Calculations on rhombohedral Ti2O3 (R-3m) (under 3 GPa pressure) with DFT (PBE) yield a change in volume of -14.68 %. With DFT (PBEsol), we obtain for La2NiSiS6 (P4/mmm) (at 15 GPa) a change in volume of -11.02 %. With DFT (PBE), we obtain for hexagonal La4N2O3 (P-6m2) (under 4.5 GPa pressure) a change in volume of -3.877 %. With DFT (PBEsol), we obtain for tetragonal TaVS5 (I4mm) (under 1 GPa pressure) a change in volume of -1.792 %. With DFT (PBEsol), we obtain for tetragonal PbHfO2S (P4/mmm) (under 2.5 GPa pressure) a change in volume of -1.935 %. With DFT (PBE), we obtain for trigonal Na2CoGaO4 (P-3m1) (under 15 GPa pressure) a change in volume of -9.152 %. Calculations on tetragonal Sr2PbZrO6 (P4/mmm) (under 4.5 GPa pressure) with DFT (PBEsol) yield a change in volume of -2.851 %. With DFT (PBEsol), we obtain for tetragonal YInSnMoS8 (I-4m2) (under 4.5 GPa pressure) a change in volume of -6.159 %. With DFT (r2SCAN), we obtain for rhombohedral Ti3V2N5 (R-3m) (under 15 GPa pressure) a change in volume of -4.327 %. With PBE+D3(BJ), we obtain for rhombohedral Sb2Te3 (R-3m) (under 1.5 GPa pressure) a change in volume of -3.142 %. With DFT (r2SCAN), we obtain for hexagonal Zr3Al3C5 (P6_3/mmc) (under 4.5 GPa pressure) a change in volume of -2.076 %. Calculations on trigonal Li2SrSiO4 (P3_121) (under 5 GPa pressure) with DFT (PBEsol) yield a change in volume of -4.646 %. With DFT (PBEsol), we obtain for hexagonal MgCdC12 (P6/mmm) (under 5 GPa pressure) a change in volume of -10.80 %. Calculations on tetragonal BiScO3 (P4mm) (under 8 GPa pressure) with DFT (PBEsol) yield a change in volume of -7.925 %. Calculations on rhombohedral Rb2SeCl3I3 (R3m) (under 6 GPa pressure) with DFT (PBEsol) yield a change in volume of -21.58 %. With DFT (PBE), we obtain for tetragonal Ca2ZrSnO6 (P4/mmm) (under 10 GPa pressure) a change in volume of -5.591 %. With DFT (PBE), we obtain for tetragonal KTaO2S (P4/mmm) (under 10 GPa pressure) a change in volume of -6.276 %. Calculations on Sn2SSe3 (P3m1) (at 3 GPa) with PBE+D3(BJ) yield a change in volume of -7.102 %. Calculations on Ba3HfTi2O9 (P4/mmm) (at 6 GPa) with DFT (PBEsol) yield a change in volume of -3.127 %. Calculations on Sr2VSnS6 (P-3m1) (at 6 GPa) with DFT (PBEsol) yield a change in volume of -10.30 %. Calculations on RhCo (R-3m) (at 4 GPa) with DFT (PBEsol) yield a change in volume of -1.687 %. With DFT-LDA, we obtain for La3ScGe3 (P-6m2) (at 3 GPa) a change in volume of -4.410 %. With PBE+D3(BJ), we obtain for hexagonal WMoS4 (P-6m2) (under 3 GPa pressure) a change in volume of -4.561 %. With DFT (PBE), we obtain for tetragonal Pb2HfSnO6 (P4/mmm) (under 2.5 GPa pressure) a change in volume of -1.518 %.